{"formula": "one Mo atom adsorbed on two Pt monolayers grown pseudomorphically on Ru(0001)", "xc": "r2SCAN+rVV10", "remark": "functionals disagree on its spin; the added element's arrangement is assumed", "distance to the nearest Pt atom (at the easiest hop's saddle) [Å]": 2.43, "height above the clean surface's outermost atom (at the easiest hop's saddle) [Å]": 1.90, "Bader charge (at the easiest hop's saddle) [e]": 0.96, "magnitude of its Hirshfeld spin moment (at the easiest hop's saddle) [μB]": 2.48}
{"formula": "single Ir adatom on a pseudomorphic two-layer Pt film on Ir(111)", "xc": "r2SCAN+rVV10", "remark": "functionals disagree on its spin; the added element's arrangement is assumed", "distance to the nearest Pt atom (at the easiest hop's saddle) [Å]": 2.46, "height above the clean surface's outermost atom (at the easiest hop's saddle) [Å]": 1.90, "Bader charge (at the easiest hop's saddle) [e]": 0.16, "magnitude of its Hirshfeld spin moment (at the easiest hop's saddle) [μB]": 1.71}
{"formula": "isolated Ru adatom on Pt(111)", "xc": "r2SCAN+rVV10", "distance to the nearest Pt atom (at its lowest site) [Å]": 2.46, "height above the clean surface's outermost atom (at its lowest site) [Å]": 1.77, "Bader charge (at its lowest site) [e]": 0.53, "magnitude of its Hirshfeld spin moment (at its lowest site) [μB]": 2.71, "energy in the hcp hollow less that in the fcc hollow [eV]": 0.118}